{"formula": "ferroelectric t-PbZr0.5Ti0.5O3(001) (P4mm) between (001)-oriented silver plates with no voltage across them", "case": "16 cation planes thick, ending in (Zr,Ti)O2 below and PbO above, ordered alloy, fcc Ag strained to fit the film, single domain, polarized away from the top interface, planes counted from the interface that the polarization points away from", "xc": "r2SCAN+rVV10", "remark": "not checked against measurements; an interface reacted", "average cation charge from Bader analysis in cation layer 13 [e]": 1.40, "average cation charge from Bader analysis in cation layer 14 [e]": 2.46, "average cation charge from Bader analysis in cation layer 15 [e]": 1.40, "average cation charge from Bader analysis in cation layer 16 [e]": 2.28}